Computed values

[r2SCAN+rVV10] Li2BiInTe4 (I-42m): frequency of the lowest-lying optical mode = 39 cm-1, highest phonon frequency at Γ with the non-analytical term correction = 278 cm-1